Ba₄OTe₃ (space group Pm3̄m) / LDA (remark: doubtful: it includes the strain energy of another functional's geometry) / energy of mixing ΔE_mix (reference states: BaO and BaTe, both in space group Fm3̄m) 337.1 meV per atom
Ba₂OTe (space group P4/mmm) / HSE06 (remark: doubtful: it includes the strain energy of another functional's geometry) / energy of mixing ΔE_mix (reference states: BaO and BaTe, both in space group Fm3̄m) 553.6 meV per atom
Ba₄O₃Te (space group Pm3̄m) / TPSS (remark: doubtful: it includes the strain energy of another functional's geometry) / energy of mixing ΔE_mix (reference states: BaO and BaTe, both in space group Fm3̄m) 534.8 meV per atom